Computed values

Formula & System & Theory & Remark & Formation energy w.r.t. CH4(g) + H2O(g) + H2(g) [eV] \\
\hline
CHOH(ad) on an Ir(211) slab preloaded with 1.6 C5H4Et groups per nm² & 1.82 nm² cell & r2SCAN+rVV10//rev-vdW-DF2 & the same calculation in rev-vdW-DF2 missed its lab check on clean surfaces & 0.44 \\